Q: What does HSE06 on r2SCAN geometries give for an O atom (bonded to 4 Zn; 3.98 Å from the defect) at interstitial H (charge +1; as a hydroxyl; nearest metals Zn at 2.6 Å, Zn at 2.7 Å, Zn at 2.8 Å, Zn at 3.0 Å and Zn at 3.0 Å) in amorphous gallium-zinc oxide (1:5 Ga:Zn) (remark: such values missed their lab check; a learned potential made the glass; includes a lasting rearrangement of the glass)?
A: The NQCC C_Q for ¹⁷O is 1.92 MHz.

Task: estimate the HSE06 on r2SCAN geometries result for an O atom (bonded to 2 Ga and 2 Zn; 3.61 Å from the defect) at interstitial H (charge -1; as a hydroxyl; nearest metals Ga at 2.3 Å, Ga at 2.4 Å, Ga at 2.7 Å, Zn at 2.7 Å and Zn at 2.7 Å) in am-InGaZnO4 (remark: such values missed their lab check; a learned potential made the glass; the structure isn't a minimum in HSE06; it may ionize in a larger cell; metals trap two of the electrons, and in HSE06 such forms are almost never as stable as charge +1; includes a lasting rearrangement of the glass; the sign means little, as η is near 1).
Answer: NQCC C_Q for ¹⁷O -3.38 MHz

Task: estimate the HSE06 on r2SCAN geometries result for an O atom (bonded to 3 In; 3.01 Å from the defect) at an O vacancy holding one H (charge -1; as H on metal; the missing O was bonded to 3 In; nearest metals In at 1.9 Å, In at 2.0 Å, In at 2.4 Å, In at 2.7 Å and Zn at 4.0 Å) in amorphous indium-zinc oxide (5:1 In:Zn) (remark: such values missed their lab check; a learned potential made the glass; the structure isn't a minimum in HSE06; it may ionize in a larger cell; metals trap two of the electrons, and in HSE06 such forms are almost never as stable as charge +1).
Answer: NQCC C_Q for ¹⁷O 4.54 MHz

Q: What does LAK on r2SCAN geometries give for an O atom (bonded to 1 In and 3 Zn at 1.92 to 2.15 Å) in amorphous In-Ga-Zn oxide (In:Ga:Zn = 1:1:4) (defect-free, quenched sample 2) (remark: such values missed their lab check; a learned potential made the glass)?
A: The NQCC C_Q for ¹⁷O is -3.20 MHz.